We ran transition-state theory on r2SCAN+rVV10 on (dimethylamino)trimethylsilane adsorbed on TiN(111), with a full layer of F in the places of the next N (0.93 nm² cell, gas at 10 Pa) (remark: not checked against measurements) and found that its log10 of the equilibrium fractional coverage by the intact molecule, ignoring reactions (250 °C) is -8.5.
When MoO2Cl2 adsorbed on a full inhibitor layer of butylphosphonic acid (bound by BuPO3H2 + OH* → PC4H10O3* + H2O; 3.4 per nm²), less one molecule per cell, on amorphous SiO2 with 4.1 OH per 100 Å² of surface (1.45 nm² cell, gas at 10 Pa) is calculated with transition-state theory on HSE06-D3(BJ)//r2SCAN+rVV10 (remark: not checked against measurements; one patch of a glass that a learned potential made; the slab has a lower form; with estimated vibrations), the log10 of the equilibrium fractional coverage by the intact molecule, ignoring reactions (400 °C) is -3.6.
We ran transition-state theory on r2SCAN+rVV10 on tricarbonyl(trimethylenemethane)ruthenium adsorbed on a full inhibitor layer of benzenethiol (bound by PhSH + NH2* → C6H5S* + NH3; 3.4 per nm²) on a-Si3N4 with 4.3 NH2/nm² and 4.3 NH/nm² (1.16 nm² cell, gas at 10 Pa) (remark: not checked against measurements; one patch of a glass that a learned potential made; the slab has a lower form; with estimated vibrations) and found that its log10 of the equilibrium fractional coverage by the intact molecule, ignoring reactions (250 °C) is -9.7.
We ran transition-state theory on optB88-vdW//r2SCAN+rVV10 on aniline adsorbed on 4H-SiC(0001), with one OH on each top Si atom (0.98 nm² cell, gas at 10 Pa) (remark: not checked against measurements; on the hexagonally stacked one of this polytype's two terraces) and found that its log10 of the equilibrium fractional coverage by the intact molecule, ignoring reactions (250 °C) is -6.5.
When tricarbonyl(1,3-cyclohexadiene)ruthenium adsorbed on a full inhibitor layer of (dimethylamino)trimethylsilane (bound by SiMe3(NMe2) → SiC5H14N* + ½ H2; 1.9 per nm²) on Ru (0001), bare (1.57 nm² cell, gas at 10 Pa) is calculated with transition-state theory on r2SCAN+rVV10 (remark: not checked against measurements; it binds more strongly between the inhibitors; with estimated vibrations), the log10 of the equilibrium fractional coverage by the intact molecule, ignoring reactions (250 °C) is -10.0.
We ran transition-state theory on r2SCAN+rVV10 on H2 adsorbed on AlN(0001), with NH2 on three in four of the top Al atoms and NH3 on the rest, carrying the product of N-H* + Mo(NtBu)2(NMe2)2 → N-Mo(NtBu)2(NMe2)* + HNMe2 (1.00 nm² cell, gas at 10 Pa) (remark: not checked against measurements; the polar slab has an unscreened field; the precursor's own reaction is doubtful) and found that its log10 of the equilibrium fractional coverage by the intact molecule, ignoring reactions (250 °C) is -6.4.
We ran transition-state theory on HSE06-D3(BJ)//r2SCAN+rVV10 on HfCl4 adsorbed on Al2O3 (amorphous, bare surface) (1.11 nm² cell, gas at 10 Pa) (remark: not checked against measurements; one patch of a glass that a learned potential made) and found that its log10 of the equilibrium fractional coverage by the intact molecule, ignoring reactions (250 °C) is 0.0.
When MoO2Cl2 adsorbed on a full inhibitor layer of 3-hexyne (bound by hexyne → C6H9* + ½ H2; 3.4 per nm²) on W (110), bare (1.48 nm² cell, gas at 10 Pa) is calculated with transition-state theory on optB88-vdW//r2SCAN+rVV10 (remark: not checked against measurements; with estimated vibrations), the log10 of the equilibrium fractional coverage by the intact molecule, ignoring reactions (400 °C) is -8.3.
When tricarbonyl(trimethylenemethane)ruthenium adsorbed on a full inhibitor layer of acetylacetone (enol) (bound by Hacac + OH* → C5H7O2* + H2O; 2.0 per nm²), less one molecule per cell, on amorphous TiO2 with 4.1 OH per 100 Å² of surface (1.46 nm² cell, gas at 10 Pa) is calculated with transition-state theory on optB88-vdW//r2SCAN+rVV10 (remark: not checked against measurements; one patch of a glass that a learned potential made; with estimated vibrations), the log10 of the equilibrium fractional coverage by the intact molecule, ignoring reactions (250 °C) is -5.2.
We ran transition-state theory on rev-vdW-DF2//r2SCAN+rVV10 on MoO2Cl2 adsorbed on a full inhibitor layer of trichloro(propyl)silane (bound by Si(nPr)Cl3 → SiC3H7* + 3 Cl*; 2.0 per nm²), less one molecule per cell, on Mo (110), bare (1.54 nm² cell, gas at 10 Pa) (remark: not checked against measurements; the inhibitors move aside, over an unknown barrier; the reference layer relaxed to a lower form; with estimated vibrations) and found that its log10 of the equilibrium fractional coverage by the intact molecule, ignoring reactions (400 °C) is 0.0.
When tricarbonyl(2,3-dimethylbutadiene)ruthenium adsorbed on Si(100)-(2×1), with one Cl on each dimer atom (1.18 nm² cell, gas at 10 Pa) is calculated with transition-state theory on r2SCAN+rVV10 (remark: not checked against measurements), the log10 of the equilibrium fractional coverage by the intact molecule, ignoring reactions (250 °C) is -9.6.
We ran transition-state theory on r2SCAN+rVV10 on HfCl4 adsorbed on a full inhibitor layer of butylphosphonic acid (bound by BuPO3H2 + OH* → PC4H10O3* + H2O; 3.3 per nm²) on amorphous HfO2 with 6.7 OH per nm² (1.19 nm² cell, gas at 10 Pa) (remark: not checked against measurements; it binds more strongly between the inhibitors; one patch of a glass that a learned potential made; rates may be too high at low temperature; with estimated vibrations) and found that its log10 of the equilibrium fractional coverage by the intact molecule, ignoring reactions (250 °C) is -1.5.